Simulation summary

monoclinic InNb$_{2}$O$_{6}$ (C2/m, no. 12) by r2SCAN -> least plasma energy over polarisations 1.04 eV, ratio of the second-greatest to the greatest of the three principal plasma energies 0.73, share of sunlight that a flat surface absorbs 74 %, transmittance of daylight through a film 10 nm thick 90 %, plasmonic quality −ε1/ε2 at 633 nm 0.00, reflectance at 633 nm 13 %
Ho3InN (Pm-3m) by r2SCAN -> least plasma energy over polarisations 3.31 eV, ratio of the second-greatest to the greatest of the three principal plasma energies 1, share of sunlight that a flat surface absorbs 52 %, transmittance of daylight through a film 10 nm thick 19 %, plasmonic quality −ε1/ε2 at 633 nm 0.00, reflectance at 633 nm 56 %
Mn4FeGe (C2/m), wavelength: 633, thickness: 10 by r2SCAN -> least plasma energy over polarisations 2.10 eV, ratio of the second-greatest to the greatest of the three principal plasma energies 0.89, reflectance at 633 nm 56 %, plasmonic quality −ε1/ε2 at 633 nm 0.00, lightness L* 79, redness a* 0.00
BaOsSi (P4/nmm), wavelength: 633, thickness: 10 by PBEsol -> least plasma energy over polarisations 1.32 eV, ratio of the second-greatest to the greatest of the three principal plasma energies 1, reflectance at 633 nm 31 %, plasmonic quality −ε1/ε2 at 633 nm 0.00, lightness L* 66, redness a* -3
tetragonal Ca$_{3}$CuON$_{2}$ (P4/mmm, no. 123) by r2SCAN -> least plasma energy over polarisations 1.24 eV, ratio of the second-greatest to the greatest of the three principal plasma energies 1, share of sunlight that a flat surface absorbs 67 %, plasmonic quality −ε1/ε2 at 1550 nm 1.86, reflectance at 1550 nm 75 %, contrast of the reflectance between polarisations at 1550 nm 55 points
tetragonal Zr$_{4}$TaC$_{4}$ (I4/m, no. 87), wavelength: 633, thickness: 10 by PBEsol -> least plasma energy over polarisations 3.36 eV, ratio of the second-greatest to the greatest of the three principal plasma energies 1, reflectance at 633 nm 46 %, plasmonic quality −ε1/ε2 at 633 nm 0.00, lightness L* 73, redness a* 3
orthorhombic Ni$_{3}$GeS (Pnma, no. 62), wavelength: 633, thickness: 10 by r2SCAN+rVV10 -> least plasma energy over polarisations 2.20 eV, ratio of the second-greatest to the greatest of the three principal plasma energies 0.94, reflectance at 633 nm 52 %, plasmonic quality −ε1/ε2 at 633 nm 0.00, lightness L* 77, redness a* -2
tetragonal Hf$_{2}$GeAs$_{3}$ (P-4m2, no. 115), wavelength: 633, thickness: 10 by r2SCAN -> least plasma energy over polarisations 2.26 eV, ratio of the second-greatest to the greatest of the three principal plasma energies 1, reflectance at 633 nm 45 %, plasmonic quality −ε1/ε2 at 633 nm 0.00, lightness L* 74, redness a* -2
digenite (Cu$_{9}$S$_{5}$) by r2SCAN+rVV10 -> least plasma energy over polarisations 1.46 eV, ratio of the second-greatest to the greatest of the three principal plasma energies 1, share of sunlight that a flat surface absorbs 69 %, transmittance of daylight through a film 10 nm thick 49 %, plasmonic quality −ε1/ε2 at 633 nm 0.00, reflectance at 633 nm 32 %
BaNiO₃ (#221) by r2SCAN -> least plasma energy over polarisations 3.85 eV, ratio of the second-greatest to the greatest of the three principal plasma energies 1, share of sunlight that a flat surface absorbs 42 %, transmittance of daylight through a film 200 nm thick 0.00 %, plasmonic quality −ε1/ε2 at 555 nm 0.91, reflectance at 555 nm 54 %
monoclinic Y$_{5}$GeTe$_{5}$ (C2/m, no. 12) by r2SCAN -> least plasma energy over polarisations 2.42 eV, ratio of the second-greatest to the greatest of the three principal plasma energies 0.90, share of sunlight that a flat surface absorbs 69 %, transmittance of daylight through a film 10 nm thick 54 %, plasmonic quality −ε1/ε2 at 633 nm 0.00, reflectance at 633 nm 28 %
Ag2BiCuSe4 (I-4), wavelength: 633, thickness: 10 by PBEsol -> least plasma energy over polarisations 2.35 eV, ratio of the second-greatest to the greatest of the three principal plasma energies 1, reflectance at 633 nm 26 %, plasmonic quality −ε1/ε2 at 633 nm 0.00, lightness L* 63, redness a* -8
rhombohedral Y$_{3}$S$_{4}$ (R3m, no. 160) by r2SCAN -> least plasma energy over polarisations 0.17 eV, ratio of the second-greatest to the greatest of the three principal plasma energies 1, share of sunlight that a flat surface absorbs 71 %, plasmonic quality −ε1/ε2 at 1550 nm 1.15, reflectance at 1550 nm 68 %, contrast of the reflectance between polarisations at 1550 nm 55 points
trigonal Sc$_{3}$Ti$_{2}$N$_{4}$ (P-3m1, no. 164) by r2SCAN -> least plasma energy over polarisations 1.92 eV, ratio of the second-greatest to the greatest of the three principal plasma energies 1, share of sunlight that a flat surface absorbs 46 %, transmittance of daylight through a film 10 nm thick 46 %, plasmonic quality −ε1/ε2 at 633 nm 0.54, reflectance at 633 nm 61 %